First-principles data

Q: What does r2SCAN+rVV10 give for an In atom (bonded to 6 O, and to O of the surface) of intact adsorbed In(acac)3 on hydroxylated α-Al2O3(0001), with 15.3 bridging OH per nm² (coverage 0.73 per nm²)?
A: The shortest In-O bond distance is 2.14 Å, the longest In–O bond length is 2.36 Å, the In–O(surf) bond length is 2.22 Å and the vertical offset Δz from the highest non-H atom of the pre-adsorption surface is 2.4 Å.

Q: What does r2SCAN+rVV10 give for a surface In atom (bonded to 5 O, and to F of the adsorbate; 1.2 Å below the adsorbate-free surface's top heavy atom; one of 2 alike) beside reacted WF6 (split into F5W (on In and O) and F (on In)) on clean bixbyite In$_{2}$O$_{3}$(111) surface (surface coverage 0.56 nm⁻²) (remark: other products may be lower)?
A: The shortest In-O bond distance is 2.09 Å, the longest In–O bond length is 2.25 Å and the In–F bond length to the adsorbate is 2.29 Å.